Computed values

Task: estimate the HSE06 on r2SCAN geometries result for an O atom (bonded to 3 In; 2.80 Å from the defect) at an O vacancy holding one H (charge +1; as H on metal; the missing O was bonded to 2 In and 1 Ga; nearest metals Ga at 1.9 Å, In at 2.1 Å, In at 2.7 Å, In at 3.5 Å and In at 3.6 Å) in InGaZnO4 (amorphous) (remark: such values missed their lab check; a learned potential made the glass).
Answer: ¹⁷O QCC (C_Q) 5.56 MHz